Simulation summary

Q: What does PET-OMAD-S (machine-learned potential) give for trigonal HgSeTeZn [P3m1, no. 156]?
A: The bulk modulus is 49 GPa.

Q: What does DFT (PBEsol) give for InAlO3 [R3m]?
A: The bulk modulus is 197 GPa.

Task: estimate the MACE-MPA-0+D3(BJ) (machine-learned potential) result for Pb_Ga in hexagonal ordered In0.5Ga0.5Te [P-6m2, no. 187] (1/8 substitution).
Answer: substitution energy 0.8 eV

Q: What does r2SCAN+rVV10 give for the (001) facet of nisbite (NiSb2) (9.7 Å thick)?
A: The work function is 4.8 eV.

Task: estimate the HSE06@PBE result for Ge substituting for Si in Ag2SiTeO6 [R3] (1 in 4) (remark: doubtful).
Answer: theoretical widest gap near the Fermi level 2.104 eV

Q: What does CHGNet 0.3.0 (machine-learned potential) give for Ga4AlPAs4 [Cm]?
A: The volume is 23 Å³ per atom.

Task: estimate the r2SCANh result for a neutral F interstitial in TiSn3O8 [C222] (36-atom cell).
Answer: theoretical gap between filled and empty levels 2.509 eV, net spin moment of the cell 1 μB and largest spin moment on one atom 0.700 μB

Task: estimate the DFT (PBE) result for orthorhombic Ge2Pt3 [Cmcm, no. 63].
Answer: density of states within about 0.4 eV of the Fermi level 0.404 states/eV per atom

Q: What does AM05 give for O_C (next to 2 Nb and 4 Ta) in monoclinic CNNbTa [Pm, no. 6] (doped with 12.5% oxygen)?
A: The density of states within about 0.4 eV of the Fermi level is 0.430 states/eV per atom.

Task: estimate the DFT (PBEsol) result for a neutral Si-on-Ni antisite (site 3 of 3) in CoNi3Si4 [Pm] (32-atom cell, from the pure elements).
Answer: defect formation energy 2.4 eV

Q: What does HSE06@PBE give for Sr16H16Br15Cl [I4mm]?
A: The theoretical widest gap near the Fermi level is 4.820 eV and the theoretical gap between filled and empty levels is 4.820 eV.

Task: estimate the PBE+D3(BJ) result for the (11-20) surface of CuAgBr2 [R3m] (8.1 Å film).
Answer: theoretical smallest direct gap 1.020 eV